1. BaSrZr2O6 [I-42m]: GGA-PBEsol electron band mass 0.71 m_0
2. Ca3SeC3 [Cmmm], +1.5% uniaxial strain along [010]: vdW-DF-C09 minimum optical phonon frequency ω_min at the Γ point (imaginary modes negative) 28.57 cm⁻¹
3. SrAgIn2Ge [I4mm]: SevenNet-l3i5 (machine-learned potential) V/N 26 Å3/atom
4. Hg2Zn4S3Se3 [P3m1]: GGA-PBEsol elastic constant C13 43.28 GPa, elastic constant C33 118.2 GPa, elastic constant C44 20.89 GPa, Poisson's ratio (Hill) 0.336, aggregate compressional wave velocity VP 3.989 km/s, polycrystalline transverse sound velocity 1.982 km/s
5. CdZn3Se2Te2 [R3m]: Stillinger-Weber (force field) Hill shear modulus 28.16 GPa, polycrystalline Young's modulus (Hill) 73.91 GPa, elastic constant C11 106.5 GPa, elastic constant C12 49.00 GPa, elastic constant C13 42.81 GPa, elastic constant C33 108.8 GPa
6. PbCdSTe [R3m]: r²SCAN minimum optical phonon frequency ω_min at the Γ point (imaginary modes negative) 40.45 cm⁻¹
7. HgCd4SeTe4 [R3m], -0.75% biaxial strain in the (0001) plane: GGA-PBEsol computed electronic band gap 0.0 eV
8. Sc2Ru3Pt [R-3m]: r²SCAN calculated density 9.903 g/cm^3, mean distance to the closest neighbouring atom 2.710 angstrom, cell parameter a 5.086 angstrom, lattice parameter c 13.21 angstrom, average distance from the Ru site to its 12 nearest neighbors 2.817 angstrom
9. TaNb3As2P2 [Cm], -3.6% biaxial strain in the (001) plane, other dimensions held: GGA-PBEsol E_strain 61.34 meV/atom, mean in-plane stress σ∥ (positive = tensile) -18.20 GPa
10. BaAl2SiSe6 [P1], +2.4% biaxial strain in the (010) plane: evGW0@PBEsol computed minimum direct band gap 3.869 eV
11. WRu4Al3 [I4/mmm], -2.25% uniaxial strain along [100], other dimensions held: HSE minimum optical phonon frequency ω_min at the Γ point (imaginary modes negative) 148.6 cm⁻¹
12. Pt4Pd3Al [I4/mmm]: DFT-LDA (remark: doubtful: it includes the strain energy of another functional's geometry) formation energy -0.4 eV/atom
13. Hf2N2O [I4/mmm]: PET-OMAD-S (machine-learned potential) compression modulus 166 GPa
14. LaPtSb [P63mc]: MACE-MPA-0 (machine-learned potential) formation energy -1.2 eV/atom
15. CdHg4S5 [I-4]: GGA-PBEsol elastic constant C44 24.54 GPa, Poisson's ratio (Hill) 0.379, aggregate compressional wave velocity VP 3.399 km/s, polycrystalline transverse sound velocity 1.502 km/s, θD from elastic constants 172.1 K
16. Hf2Ta3WC6 [P-3m1]: DFT-LDA D(E) averaged from about 0.4 eV below to about 0.4 eV above EF 0.309 states/eV per atom
17. SrMgCu2 [R3m]: GGA-PBEsol V/N 23 Å3/atom
18. In4BSb5 [R3m]: PET-OMat-S (machine-learned potential) minimum optical phonon frequency ω_min at the Γ point (imaginary modes negative) 24.26 cm⁻¹
19. LaLuCu2O2Se2 [P4mm], -2.4% uniaxial strain along [100]: r²SCAN (remark: without LO-TO splitting) ω_max(Γ) 510 cm⁻¹
20. Ta3W [Immm]: EAM (force field) V/N 17 Å3/atom
21. Pt3Al [Fm-3m]: GGA-PBEsol V/N 15 Å3/atom
22. Sc2SiAl [Pmma]: HSE (remark: doubtful: it includes the strain energy of another functional's geometry) formation energy -0.5 eV/atom
23. dialuminum trisulfide [C2/m]: r²SCAN minimum optical phonon frequency ω_min at the Γ point (imaginary modes negative) 85.36 cm⁻¹, mean phonon thermal conductivity κph at a temperature of 300 K 9.475 W/m-K, directionally averaged lattice thermal conductivity at 300 K without isotope scattering 9.526 W/m-K
24. hafnium zirconate [I-4m2], +1.5% biaxial strain in the (001) plane: PET-MAD-S 1.6 (machine-learned potential) E_strain 5.348 meV/atom, mean in-plane stress σ∥ (positive = tensile) 4.024 GPa